DFT results

crystal	symmetry	system	functional	result
RbPO3	Cmc21	-	PBE	calculated band gap 4.75 eV
K4Li3As7Te7O42	P3	-	a learned potential, quasi-harmonic to first order, on a structure that the potential relaxed and DFT didn't	MLIP-predicted CLTE at room temperature, averaged over the three axes 7.8 ppm/K; mean linear thermal expansion coefficient from 300 to 1000 K predicted by a machine-learning potential 9.0 ppm/K; mean Grüneisen constant at room temperature using a machine-learned force field 0.31; MLIP-predicted isochoric thermal pressure coefficient at room temperature 0.64 MPa/K; MLIP-predicted coefficient of thermal expansion αa at room temperature 4.4 ppm/K; b-axis CTE at room temperature (ML potential) 4.4 ppm/K
Mn2VF6	P4_2/mnm, tetragonal	-	r2SCAN	maximum local magnetic moment 4.23 Bohr magnetons; μ0M 0.00 T; energy gain of the FM state over the most stable alternative spin configuration -21.3 meV per magnetic atom
sudburyite (palladium antimonide)	P6_3/mmc, hexagonal	(10-11) surface	r2SCAN	work function Φ 4.62 eV